Simulation summary

Compound; Space group; Case; Theory; Result
La11Hg3N5; Amm2; -; PET-MAD, harmonic (on a structure that the potential relaxed and DFT didn't); "MLIP-predicted lowest ω_opt(Γ) (< 0 if imaginary) 29 cm⁻¹; ω_max(Γ) (MLIP, no LO-TO splitting) 399 cm⁻¹; MLIP-predicted frequency of the softest cell-doubling mode (negative for an unstable mode) -27 cm⁻¹; MLIP minimum phonon frequency ω_min (negative if imaginary, otherwise 0) -27 cm⁻¹; maximum phonon frequency (machine-learning potential) 428 cm⁻¹"
Li2CdCl4; P21/m; -; a learned potential, harmonic, on a structure that the potential relaxed and DFT didn't; "MLIP-predicted lowest ω_opt(Γ) (< 0 if imaginary) 53 cm⁻¹; ω_max(Γ) (MLIP, no LO-TO splitting) 431 cm⁻¹; MLIP-predicted frequency of the softest cell-doubling mode (negative for an unstable mode) 14 cm⁻¹; MLIP minimum phonon frequency ω_min (negative if imaginary, otherwise 0) 0 cm⁻¹; maximum phonon frequency (machine-learning potential) 472 cm⁻¹; MLIP-predicted mean phonon wavenumber 182 cm⁻¹"
LiMnGeF7; Pnn2; -; a learned potential, harmonic, on a structure that the potential relaxed and DFT didn't; "MLIP-predicted lowest ω_opt(Γ) (< 0 if imaginary) 27 cm⁻¹; ω_max(Γ) (MLIP, no LO-TO splitting) 705 cm⁻¹; MLIP-predicted frequency of the softest cell-doubling mode (negative for an unstable mode) 17 cm⁻¹; MLIP minimum phonon frequency ω_min (negative if imaginary, otherwise 0) 0 cm⁻¹; maximum phonon frequency (machine-learning potential) 710 cm⁻¹; MLIP-predicted mean phonon wavenumber 319 cm⁻¹"
CsRb4F5; C2/m; -; PET-MAD, harmonic (on a structure that the potential relaxed and DFT didn't); "MLIP-predicted lowest ω_opt(Γ) (< 0 if imaginary) 33 cm⁻¹; ω_max(Γ) (MLIP, no LO-TO splitting) 236 cm⁻¹; MLIP-predicted frequency of the softest cell-doubling mode (negative for an unstable mode) 13 cm⁻¹; MLIP minimum phonon frequency ω_min (negative if imaginary, otherwise 0) 0 cm⁻¹; maximum phonon frequency (machine-learning potential) 264 cm⁻¹; MLIP-predicted mean phonon wavenumber 127 cm⁻¹"
Ba3In3Ge20; Pm-3n; element: Ba; a learned potential, harmonic, on a structure that the potential relaxed and DFT didn't; "MLIP-predicted lowest ω_opt(Γ) (< 0 if imaginary) 33 cm⁻¹; ω_max(Γ) (MLIP, no LO-TO splitting) 250 cm⁻¹; MLIP-predicted frequency of the softest cell-doubling mode (negative for an unstable mode) 31 cm⁻¹; MLIP minimum phonon frequency ω_min (negative if imaginary, otherwise 0) 0 cm⁻¹; maximum phonon frequency (machine-learning potential) 250 cm⁻¹; MLIP-predicted mean phonon wavenumber 146 cm⁻¹"
CNSeI; Pnma; -; a learned potential, harmonic, on a structure that the potential relaxed and DFT didn't; "MLIP-predicted lowest ω_opt(Γ) (< 0 if imaginary) 19 cm⁻¹; ω_max(Γ) (MLIP, no LO-TO splitting) 2200 cm⁻¹; MLIP-predicted frequency of the softest cell-doubling mode (negative for an unstable mode) 13 cm⁻¹; MLIP minimum phonon frequency ω_min (negative if imaginary, otherwise 0) 0 cm⁻¹; maximum phonon frequency (machine-learning potential) 2200 cm⁻¹; MLIP-predicted mean phonon wavenumber 351 cm⁻¹"
KTi4As5; P-6m2; -; PET-MAD, harmonic, on a structure that the potential relaxed and DFT didn't; "MLIP-predicted lowest ω_opt(Γ) (< 0 if imaginary) 63 cm⁻¹; ω_max(Γ) (MLIP, no LO-TO splitting) 290 cm⁻¹; MLIP-predicted frequency of the softest cell-doubling mode (negative for an unstable mode) 25 cm⁻¹; MLIP minimum phonon frequency ω_min (negative if imaginary, otherwise 0) 0 cm⁻¹; maximum phonon frequency (machine-learning potential) 290 cm⁻¹; MLIP-predicted mean phonon wavenumber 179 cm⁻¹"
Li7CuFe2O10; C2; -; PET-OMat, harmonic, on a structure that the potential relaxed and DFT didn't; "MLIP-predicted lowest ω_opt(Γ) (< 0 if imaginary) 78 cm⁻¹; ω_max(Γ) (MLIP, no LO-TO splitting) 554 cm⁻¹; MLIP-predicted frequency of the softest cell-doubling mode (negative for an unstable mode) 55 cm⁻¹; MLIP minimum phonon frequency ω_min (negative if imaginary, otherwise 0) 0 cm⁻¹; maximum phonon frequency (machine-learning potential) 563 cm⁻¹; MLIP-predicted mean phonon wavenumber 343 cm⁻¹"